Calculations on MoVS4 [P-6m2] (+2% uniaxial strain along [1-100]) with PBE+D3(BJ) yield a magnetization M of 0.13 μB/atom.
With r2SCAN meta-GGA, we obtain for KMn3F7 [Imma] a magnetization M of 0.00 μB/atom.
With LDA (VWN), we obtain for SmPd2Ga2 [I4/mmm] (+2% biaxial strain in the (110) plane) a magnetization M of 1.20 μB/atom.
Calculations on Co2NiPt [Cmmm] with DFT-LDA yield a magnetization M of 1.09 μB/atom.
With DFT-LDA, we obtain for cubic double perovskite MnO6Sr2W [Fm-3m] a magnetization M of 0.10 μB/atom.
With DFT (PBEsol), we obtain for CsTiF3 [Pm-3m] a magnetization M of 0.40 μB/atom.
With r2SCAN meta-GGA, we obtain for Al2Fe2O7Sc [C2/c] a magnetization M of 0.75 μB/atom.
Calculations on Sr2RuFeO6 [Fm-3m] with AM05 yield a magnetization M of 0.59 μB/atom.
With r2SCAN meta-GGA, we obtain for O6Pb2RuTi [Pmm2] ((001)-plane biaxial strain: -0.8%) a magnetization M of 0.20 μB/atom.
Calculations on BaCuFeO5Y [P4mm] (-1.5% equibiaxial strain in (001), other strain components zero) with DFT (PBE) yield a magnetization M of 0.50 μB/atom.
With r2SCAN+rVV10, we obtain for FeTe [Cmme] a magnetization M of 0.00 μB/atom.
With DFT (PBEsol), we obtain for chromium vanadate (CrVO4) [Pmn2_1] a magnetization M of 0.50 μB/atom.
Calculations on AlBiFe2O6 [R3] with AM05 yield a magnetization M of 0.00 μB/atom.
With DFT (PBE), we obtain for BCo6NZn2 [P4/mmm] a magnetization M of 0.29 μB/atom.
With RPBE, we obtain for Co3NV [Pm-3m] ((001)-plane biaxial strain: +0.5%) a magnetization M of 0.97 μB/atom.
Calculations on Heusler MnCo2Sb [Fm-3m] with DFT (PBE) yield a magnetization M of 1.49 μB/atom.